Computed values

When a substitutional calcium impurity at the carbon site in 4H-silicon carbide in P6<sub>3</sub>mc (on the 2b site with 4 Si neighbours at a mean 1.88 Å) is calculated with DD-RSH-CAM, the distance from the Ca atom to its nearest neighbour, C (charge -2) is 2.49 Å and the displacement of the Ca atom from the lattice site (charge -2) is 0.85 Å.
We ran r²SCAN on calcium at a substitutional site in diamond (carbon) (remark: this charge state isn't settled) and found that its distance from the Ca atom to its nearest neighbour, C (charge 0) is 1.82 Å and its displacement of the Ca atom from the lattice site (charge 0) is 0.47 Å.